{"formula": "Rh", "sg": "Fm-3m", "case": "Rh migration by the vacancy mechanism, self-diffusion", "xc": "DFT-r2SCAN", "ΔV_rel (ground state) [Å³]": -4.9, "transition-state relaxation volume [Å³]": -1.9}
{"formula": "gas-phase ion-pair formation e⁻ + SiPhCl2 → SiPhCl⁺ + Cl⁻ + e⁻", "xc": "ωB97M-V//ωB97X-D3(BJ)", "remark": "not checked against measurements", "thermodynamic threshold energy at 0 K [eV]": 7.80}
{"formula": "a-TiO2 with an OH site density of 4.1 sites/nm²", "case": "reaction [C6H5N]H* + Hf(NMe2)4 → [C6H5N]Hf(NMe2)3* + HNMe2 (Hf(NMe2)4 = tetrakis(dimethylamido)hafnium) at a full inhibitor layer of aniline (bound by aniline + OH* → C6H6N* + H2O; 2.7 per nm²), less one molecule per cell,, in-plane cell area 1.46 nm², pressure of the gas 10 Pa", "xc": "transition-state theory on HSE06-D3(BJ)//r2SCAN+rVV10", "remark": "not checked against measurements; one patch of a glass that a learned potential made; with estimated vibrations", "log10 of the net rate per site in s⁻¹ at 150 °C, ignoring competing reactions": -6.1, "log10 of the net rate per site in s⁻¹ at 250 °C, ignoring competing reactions": -2.4, "log10 of the net rate per site in s⁻¹ at 350 °C, ignoring competing reactions": -0.9}
{"formula": "InCl(NH2)⁻ + Cl dissociation channel of isolated InCl2(NH2)⁻", "xc": "ωB97M-V//ωB97X-D3(BJ)", "remark": "not checked against measurements", "energy of dissociation at 0 K [eV]": 3.07}
{"formula": "*Mo(NH3)Cl5 → *MoCl5 + *NH3 on β-Mo2N(001) (Mo/N-terminated)", "xc": "RPBE//rev-vdW-DF2", "remark": "only an estimate, as no saddle converged", "transition-state energy relative to the adsorbed reactant [eV]": 0.67}
{"formula": "gas-phase dissociative electron attachment e⁻ + SiH2(OMe)2 → SiH(OMe)2 + H⁻", "xc": "CCSD(T)//ωB97X-D3(BJ)", "remark": "not checked against measurements", "thermodynamic threshold energy at 0 K [eV]": 3.34}
{"formula": "the reaction CH2OH* → HCHO* + H* on Al/Ir-terminated IrAl(110)", "xc": "rev-vdW-DF2", "length of the breaking O-H bond in the transition state [Å]": 1.33, "ν_imag of the transition state (magnitude, slab frozen) [1/cm]": 1140, "total net Bader charge of the adsorbed species in the TS geometry [e]": -0.64, "ΔE_ZPE‡ for the forward reaction [eV]": -0.18}
{"formula": "(Sr, Zr)-codoped w-AlN with Sr on 4.17% and Zr on 4.17% of cation sites", "case": "zero stress, one Al44Sr2Zr2N48 special quasirandom structure (SQS)", "xc": "DFT (LDA)", "vL along c at constant D [km/s]": 9.88}